Computed values

r²SCAN-D4//ωB97X-D3(BJ) predicts that the product complex of the gas-phase ligand exchange Pt(MeCp)(CH3)3 + AlH3 → PtH(MeCp)(CH3)2 + AlH2(CH3) (calculated as a singlet) (remark: not checked against measurements) has an enthalpy at 298 K relative to the separated reactants of -116.6 kJ/mol.

r²SCAN+rVV10 gives the removal of one surface atom as CuI(g) on bare Cu(100) following iodine adsorption, 7.9 × 10¹⁴ cm⁻² I added (A = 1.01 nm² per surface cell) (remark: not checked against measurements; a rebuilt layer, which a real surface needn't reach; an upper bound) a removal energy (at the easiest site found, with any ligands taken from the surface) of 3.08 eV.

HSE06 ΔSCF predicts that an O atom (bonded to 2 Si at 1.67 to 1.68 Å with an angle of 120°; 5.9 Å from the defect's centre; 1.0 Å into the amorphous SiO2 from the interface at the Si face (0001) of 4H-SiC) at interstitial H (charge -1; 4.7 Å into the amorphous SiO2 from the interface at the C face (000-1) of 4H-SiC) in a stack of SiO₂ on the (0001) and (000-1) surfaces of 4H-SiC (remark: atoms' shifts narrowly missed their lab check; one small model of the interface) has a core-level O 1s binding-energy shift (relative to the mean line inside the amorphous SiO2 without the defect) of -0.96 eV.

rev-vdW-DF2 gives the surface reaction CHCHCHCCCHO_ads → CCHCHCCCHO_ads + H_ads on single-crystal Rh(211) (remark: this method missed its lab check) an activation barrier from the adsorbed reactant of 0.39 eV.